DFT results

| compound | space group | functional | E(VB) − E(VB−1) [eV] |
|---|---|---|---|
| Rb₆Au₂Br₃Cl | C2/m, no. 12 | r²SCAN+rVV10 | 0.00 |
| NaBe₂(BO₃)F₂ | C2, no. 5 | DFT-r2SCAN | 0.00 |